Task: estimate the GGA-PBEsol result for a (110) slab of Cs2H6NaSc (approximately 9 Å thick, with F on the outermost H sites).
Answer: electron affinity 2.45 eV

Q: What does r2SCAN+rVV10 give for monoclinic RhSnTe in No. 14?
A: The formation energy is -0.55 eV/atom.

Task: estimate the GGA-PBEsol result for tetragonal Co9MnV2 in No. 123.
Answer: formation energy -0.13 eV/atom

Q: What does optPBE-vdW give for Mg3PtPd in Cmcm?
A: The density of states within about 0.2 eV of the Fermi level is 0.360 states/eV per atom.

Task: estimate the GGA-PBEsol result for monoclinic FK2N2 in No. 12.
Answer: volume 18.1 Å³/atom

Q: What does r2SCAN meta-GGA give for cubic AlCuIrNi in No. 216?
A: The density of states within about 0.2 eV of the Fermi level is 0.443 states/eV per atom and the mean Fermi velocity is 4.634 10⁵ m/s.

Task: estimate the PET-MAD-S 1.6 (machine-learned potential) result for monoclinic Ba2CaS2Se2Sr in No. 10.
Answer: volume 30.7 Å³/atom

Task: estimate the GGA-PBEsol result for Bi-site Be in anti-ThCr2Si2-type BiLa2O2 (1/5 substitution).
Answer: density of states within about 0.4 eV of the Fermi level 0.216 states/eV per atom

Q: What does MS0 give for the (001) surface plane of tetragonal MnSc2Si2Ti in No. 115 (14.1 Å slab) (remark: doubtful)?
A: The density of states within about 0.2 eV of the Fermi level is 0.595 states/eV per atom, the spin polarisation near the Fermi level is -8.79 % and the largest spin moment on one atom is 2.450 μB.

Q: What does HSE06 hybrid DFT give for N-site Cl in pyrite-type N2Si (1/16 substitution)?
A: The lattice constant a is 4.517 Å, the mean distance from the doped site to its nearest neighbour is 2.028 Å and the change in volume per atom is 6.800 %.

Q: What does r2SCAN meta-GGA give for the (110) surface plane of tetragonal N3NbTiZr in No. 107 (6.6 Å slab)?
A: The mean distance to the nearest neighbour is 2.106 Å, the distance between the film's outermost nuclei is 4.676 Å and the shortest distance between two atoms is 1.992 Å.

Task: estimate the r2SCAN meta-GGA result for hexagonal Co2Ga3RhZr3 in No. 189.
Answer: lattice constant a 7.032 Å, lattice constant c 3.331 Å, density 8.189 g/cm³, mean distance to the nearest neighbour 2.610 Å and shortest distance between two atoms 2.551 Å

Experimentally, undoped In2Ge2O7 (C2/m) has a band gap of 4.43 eV.
Task: estimate the OFR2 result for Ge-site Pb in thortveitite-type indium germanate in No. 12 (1/6 substitution).
Answer: theoretical widest gap near the Fermi level 1.730 eV and theoretical gap between filled and empty levels 1.730 eV

Task: estimate the HISS result for Ti substituting for Bi in SrBiO2Br in P21/m (1 in 6).
Answer: theoretical widest gap near the Fermi level 3.870 eV, theoretical gap between filled and empty levels 3.870 eV, net spin moment of the cell 1 μB and largest spin moment on one atom 0.603 μB

Q: What does DFT-LDA give for the (11-20) surface plane of trigonal CdHgSSe in No. 156 (10.6 Å slab)?
A: The ionization potential is 5.67 eV.

Q: What does GGA-PBEsol give for orthorhombic GaK in No. 62?
A: The volume is 35.2 Å³/atom.